Calculated properties

| formula | symmetry | system | theory | calculated band gap [eV] | experiment |
|---|---|---|---|---|---|
| MnTaSe3 | P2_1/m | - | HSEsol | 0.00 | - |
| CaSnC2O6 | R-3 | biaxially strained by +3% in the (0001) plane, cell otherwise fixed | GW (G₀W₀@HSE06) | 6.04 | - |
| W2Co3PtNi2 | Pmm2 | uniaxially strained by +1.5% along [001] | AM05 | 0.00 | - |
| CaPbF6 (calcium hexafluoroplumbate(IV)) | R-3 | - | HSE06 | 4.65 | - |
| Ga4SbAs3 | Cm | +3% uniaxial strain along [001] | PBEsol | 0.00 | GaAs0.75Sb0.25 (alloy, F-43m): band gap 1.08 eV (film, 300 K, photoemission) |
| MgMnNi2N | P4/mmm | - | PBEsol | 0.00 | - |
| Ti4NiAg | P4/mmm | +2% biaxial strain parallel to (110) | HSEsol | 0.00 | - |
| LuCu2GeP | I4mm | - | PBEsol+U+SOC | 0.00 | - |
| Mg3Cu4Sn | I4/mmm | - | SOGGA | 0.00 | - |
| Cu2AlGaSSe3 | P1 | - | GW (G₀W₀@r2SCAN) | 1.59 | - |
| C10H8Cl2CuI2N2 | P-1 | uniaxially strained by +1.5% along [100], zero transverse strain | HSEsol | 2.87 | - |
| C4H6N4O3S2 | P-1 | at 4 GPa | r2SCAN+D3(BJ) | 3.31 | - |
| Ru12AlSi3 | P4/mmm | on the lattice of Ni12AlSi3 | HSE12 | 0.00 | - |
| B20 chromium monosilicide | - | +3% biaxial strain parallel to (110) | r2SCAN | 0.00 | unstrained CrSi (P213): band gap 0 eV (metallic, no gap) |
| Pb3Zn3S2Se4 | P3m1 | - | HSE06 | 1.09 | - |
| NbWMoTe6 | Cm | - | HSE06 | 0.00 | - |
| A15 Cr3Pt | Pm-3n | at 2.5 GPa | r2SCAN | 0.00 | - |
| ScTiHf2Pd12 | I4/mmm | uniaxially strained by -1% along [100] | r2SCAN | 0.00 | - |
| Sr4N2HBr | R-3m | - | PBEsol | 1.88 | - |
| Cs2InBiI6 | Fm-3m | +1.5% biaxial strain in the (111) plane | HSE06 | 1.03 | - |
| Pb5SO8 | P2_1/c | +2% biaxial strain parallel to (001) | optB88-vdW | 2.47 | - |
| laitakarite (Bi4Se3) | - | +2% biaxial strain parallel to (10-10) | r2SCAN+D3(BJ)-ATM | 0.00 | - |
| Mg3Cd3Se2Te4 | P3m1 | - | TASK | 2.55 | - |
| orthorhombic tridymite (silicon(IV) oxide) | C222_1 | - | LDA | 5.47 | SiO2 (phase not stated): band gap 9.0 eV (300 K) |
| Pb4SSeTe2 | Pmm2 | - | HSE06 | 0.83 | - |
| NbMo3CN3 | P3m1 | biaxially strained by +2.4% in the (0001) plane, cell otherwise fixed | r2SCAN | 0.00 | - |
| Ta2NbRu3 | P4/mmm | at 10 GPa | SCAN | 0.00 | - |
| BaMn2As2O | P4/mmm | collinear up-up-down state | LDA | 0.00 | - |
| Al5N3PSb | R3m | lattice fixed to that of Al5N3PAs | HSE06 | 0.00 | - |
| Al2SiO | I-42d | - | HSE06 | 0.00 | - |
| RbLiPtF6 | P-31m | - | HSEsol+SOC | 0.15 | - |
| In2Al6AsPSb6 | Cm | -3% biaxial strain parallel to (001) | r2SCAN | 0.33 | - |